First-principles data

compound	symmetry	theory	remark	magnetic moment [μB per atom]
YGe3	Cmmm	DFT (r2SCAN)	-	0.00
tetragonal CoRhSi4	No. 141	DFT (r2SCAN)	-	0.00
V6CoGa	P4/mmm	DFT (r2SCAN)	the magnetic order is undecided	0.12
K2NiF4-type Ba2O4Ru	-	DFT (r2SCAN)	the magnetic order is undecided	0.29
monoclinic Hg4S5Se2Zn3	No. 5	DFT (r2SCAN)	-	0.00
rhombohedral CsPbSb	No. 166	r2SCAN+rVV10	-	0.00
CoFeAu2O4	P2/m	r2SCAN+U	-	0.00
cubic diamond (C)	-	DFT (r2SCAN)	-	0.00
rhombohedral Gd7O48ScW12	No. 146	hybrid DFT (HSE06)	the magnetic order is undecided	0.10
W5Mo	Cmmm	r2SCAN+rVV10	-	0.00
monoclinic CuLaO3	No. 15	r2SCAN+U	-	0.00
rhombohedral Be2C3Ti2	No. 166	DFT (r2SCAN)	-	0.00